Mn2FeGa (110) [Fm-3m, No. 225], 6.1 Å thick layer by MACE-MPA-0 (machine-learned potential) -> surface energy 1.84 J/m²
Ni4AgS8 (001) [F-43m, No. 216], 4.8 Å thick layer by PET-OMat-S (machine-learned potential) -> surface energy 0.25 J/m²
RuNi2Cu (11-20) [P-6m2, No. 187], 5.1 Å thick layer by DFT-HSE06 (remark: doubtful: it includes the strain energy of another functional's geometry) -> surface energy 1.53 J/m²
Ca2Rh6B (111) [Fm-3m, No. 225], 9.3 Å thick layer by DFT (LDA) (remark: doubtful: it includes the strain energy of another functional's geometry) -> surface energy 1.83 J/m²
BeZnS2 (100) [Pna21, No. 33], 6.2 Å thick layer by HISS (remark: doubtful: it includes the strain energy of another functional's geometry) -> surface energy 0.51 J/m²
ThNiAl (10-10) [P-62m, No. 189], 12.0 Å thick layer by HISS+SOC (remark: doubtful: it includes the strain energy of another functional's geometry) -> surface energy 1.66 J/m²
L12 Ag3In (111), 4.8 Å thick layer by optB86b-vdW (remark: doubtful: it includes the strain energy of another functional's geometry) -> surface energy 0.81 J/m²
potassium ditungstate (010) [P21/c, No. 14], 20.6 Å thick layer by BEEF-vdW (remark: doubtful: it includes the strain energy of another functional's geometry) -> surface energy 0.28 J/m²
LiAgC2 [P-6m2], (11-20) surface, 7.5 Å film by DFT-PBEsol -> surface energy 0.27 J/m²
AgAl [P4/mmm], (100) surface, 12.8 Å film by DFT-HSE06 (remark: doubtful: it includes the strain energy of another functional's geometry) -> surface energy 0.86 J/m²
Sr2ScO3F (100) [P4/nmm, No. 129], 4.0 Å thick layer by SevenNet-0 (machine-learned potential) -> surface energy 0.68 J/m²
ordered Rb0.4Na0.6Br (010) [C2/m, No. 12], 4.5 Å thick layer by DFT-r2SCAN -> surface energy 0.18 J/m²